Simulation summary

Crystal	Space group	Functional	Remark	E_form [eV atom⁻¹]
MoPt₂S₅Te	Cm, monoclinic	r²SCAN	doubtful: it includes the strain energy of another functional's geometry	-0.39
ClHNiO	P6₃mc, hexagonal	SOGGA	doubtful: it includes the strain energy of another functional's geometry	-0.76
intermetallic SrLa₅Ag₆	Cmmm, orthorhombic	SOGGA	doubtful: it includes the strain energy of another functional's geometry	-0.17
Ga₂In₂S₃Se	Cm, monoclinic	PET-MAD-S 1.6+D3(BJ) (machine-learned potential)	-	-0.75
cesium cadmium nickel fluoride (Cs₂CdNiF₆)	Fm3̄m, cubic	HSE	not the ground state	-2.59
barium copper silicide (Ba₂CuSi₃)	Fmmm, orthorhombic	HSE	-	-0.46
yttrium zirconium selenide (YZrSe₃)	P2₁/m, monoclinic	GGA-PBEsol	-	-1.60
AlGaPSb	P2/m, monoclinic	GGA-PBEsol	-	-0.03
Ta3Se4	P63/m	r²SCAN	-	-0.83
intermetallic RhNiCu₂	C2/m, monoclinic	BLYP	doubtful: it includes the strain energy of another functional's geometry	0.11
Ca2Cu3Ga	P63/mmc	r²SCAN+D3(BJ)	doubtful: it includes the strain energy of another functional's geometry	-0.23
sodium lithium iridium oxide (Na₂Li₂IrO₄)	C2/m, monoclinic	r²SCAN+rVV10	doubtful: it includes the strain energy of another functional's geometry	-1.58